CaMgSnS<sub>4</sub> (P4<sub>1</sub>22) | r²SCAN+rVV10 | volume: 23.2 Å³ per atom
Co2Pt7 (P63/mcm) | r²SCAN | volume: 14.6 Å³ per atom
Al3CrO6 (P21/m) | r²SCAN+U | volume: 9.7 Å³ per atom
Ag<sub>4</sub>Mg<sub>7</sub>Ga<sub>4</sub>SnSe<sub>16</sub> (P1) | HSEsol | volume: 25.4 Å³ per atom
PdGeO<sub>3</sub> (Pnma) | r²SCAN | volume: 11.7 Å³ per atom
Ga<sub>32</sub>As<sub>8</sub>P<sub>23</sub>N (I222) | r²SCANh | volume: 20.4 Å³ per atom
CsAcO2 (P4/nmm) | r²SCAN+rVV10 | volume: 25.9 Å³ per atom
Mg<sub>2</sub>RhTiTaO<sub>8</sub> (C2) | HSE | volume: 11.3 Å³ per atom